Simulation summary

Bi at the Σ9 symmetric tilt grain boundary with [1-10] tilt axis and (221) habit plane in fcc Cu, substitutional at a Cu site 0.5 Å from the GB plane, one solute per 0.77 nm²
functional: DFT (r2SCAN)
remark: this method missed its lab check
energy of the segregated solute minus that of the solute on a substitutional site in bulk Cu: -0.47 eV